Computed values

SevenNet-l3i5 (machine-learned potential) predicts that neutral antisite Al on the Zr sublattice (Al(Zr)) in Zr2TiAl3 (P6_3/mmc, No. 194) (vs. pure elements, 36 atoms/cell) has a formation energy of 0.34 eV.

PBEsol gives Ta10Ge7 (P-31m, No. 162) a bulk modulus of 206 GPa.

HSE06 predicts that Fe substituting for Ru in NaBa3RuO6 (R-3c) (1 in 4) (remark: not the ground state; doubtful: two programs disagree under PBEsol) has a substitution energy of 0.73 eV.

vdW-DF2 predicts that the (100) facet of Pd2CuAl (I4/mmm, No. 139) (thickness t = 6.0 Å) has a work function of 4.64 eV.

HISS+SOC predicts that a (100) film of K2NaNbSe4 (about 12 Å thick (on the ordered crystal's own axes), with S for the outermost Se) has an ionization energy of 6.31 eV.

HSEsol predicts that the (010) facet of InSb3Se6 (P2_1/m, No. 11) (thickness t = 6.1 Å) (remark: doubtful) has a calculated smallest direct gap of 0.730 eV.

HISS predicts that a neutral O vacancy in Sr2CuO2Cl2 (I4/mmm) (35-atom cell) has a density of states within about 0.4 eV of the Fermi level of 0.068 states/eV per atom.

r2SCAN gives the (110) surface of Sn2GeSi (I-42d) (4.3 Å film, hydrogen-capped) a calculated smallest direct gap of 2.177 eV.

BEEF-vdW predicts that the (101) facet of Fe4Zn3 (I4/mmm, No. 139) (thickness t = 8.6 Å) has a work function of 4.13 eV.

MS-PBEl gives Ca3Ag2Al9 (C2/m) a density of states within about 0.4 eV of the Fermi level of 0.241 states/eV per atom.

r2SCAN gives Pt replacing Ni (Pt(Ni)) (site 3 of 5) in Ni7Cu5 (Pmm2, No. 25) (site fraction 1/21) a lattice constant a of 2.496 Å, a lattice constant b of 7.514 Å, a lattice constant c of 7.056 Å, a mean distance from the doped site to its 12 nearest neighbours of 2.549 Å and a change in volume per atom of 1.527 %.

PBEsol gives the (11-20) facet of Gadox (Gd2O2S) (thickness t = 5.7 Å) a surface energy of 1.23 J/m2.

vdW-DF2 predicts that Pt4Sn (I4/m, No. 87) has a density of states within about 0.2 eV of the Fermi level of 0.727 states/eV per atom.

LDA predicts that the (100) facet of CaIrGa3 (I4mm, No. 107) (thickness t = 8.4 Å) has a calculated band gap of 0.00 eV.

HISS predicts that the (100) facet of Ba2Fe2OSe2F2 (I4/mmm, No. 139) (thickness t = 6.2 Å) has a calculated band gap of 0.00 eV.

HSE06 predicts that the (110) facet of Ti2GeO6 (C2/c, No. 15) (thickness t = 7.7 Å) has an ionization energy of 9.14 eV.